Computed values

compound & space group & theory & result \\
\hline
NaLiPNbS$_6$ & R3 & DFT (PBE) & density 2.353 g/cm³; mean distance to the nearest neighbour 2.210 Å; lattice constant a 6.423 Å; lattice constant c 20.51 Å; mean distance from Li to its 3 nearest neighbours 2.441 Å; mean distance from Na to its 3 nearest neighbours 2.762 Å \\
ordered SrHf$_{0.5}$Ti$_{0.5}$O$_3$ & P4mm & DFT (PBEsol) & density 6.416 g/cm³; mean distance to the nearest neighbour 2.085 Å; lattice constant a 5.624 Å; lattice constant c 4.072 Å; mean distance from Sr to its 8 nearest neighbours 2.762 Å \\
Fe$_4$Cu$_2$PtNi & Amm2 & r2SCAN meta-GGA & density 10.27 g/cm³; mean distance to the nearest neighbour 2.515 Å; lattice constant a 4.209 Å; lattice constant b 5.064 Å; lattice constant c 9.167 Å; mean distance from Fe to its 12 nearest neighbours 2.584 Å \\
HfTi$_2$GeO$_8$ & Pm & DFT (PBEsol) & density 3.875 g/cm³; mean distance to the nearest neighbour 1.842 Å; lattice constant a 5.952 Å; lattice constant b 3.772 Å; lattice constant c 9.066 Å; β of the conventional cell 91.49 ° \\
monoclinic W2MoTiGe8 & Pm & DFT (PBEsol) & density 9.630 g/cm³; mean distance to the nearest neighbour 2.587 Å; lattice constant a 6.379 Å; lattice constant b 3.419 Å; lattice constant c 8.638 Å; β of the conventional cell 90.04 ° \\
ordered Hg$_{0.75}$Zn$_{0.25}$Se$_{0.5}$S$_{0.5}$ & Pm & DFT (PBEsol) & density 7.236 g/cm³; mean distance to the nearest neighbour 2.469 Å; lattice constant a 7.205 Å; lattice constant b 4.155 Å; lattice constant c 7.239 Å; β of the conventional cell 109.7 ° \\
Fe$_2$CoNiB$_2$ & Cm & DFT (PBEsol) & density 8.081 g/cm³; mean distance to the nearest neighbour 2.094 Å; lattice constant a 7.039 Å; lattice constant b 4.157 Å; lattice constant c 4.979 Å; β of the conventional cell 135.0 ° \\
AgAuAs$_2$O$_6$ & C2/c & DFT (PBE) & density 4.740 g/cm³; mean distance to the nearest neighbour 1.780 Å; lattice constant a 12.77 Å; lattice constant b 11.97 Å; lattice constant c 5.067 Å; β of the conventional cell 94.90 ° \\